First-principles data

GGA-PBEsol gives a (11-20) slab of Ga2PdSc4Zn (t_film ≈ 9 Å, surface ∥ parent {110}_cubic, outermost Ga → In) an average nearest-neighbor distance of 2.769 Å, a separation of the outermost nuclei along the surface normal of 7.312 Å and a distance from a substituent to the closest unsubstituted atom of the slab of 2.893 Å.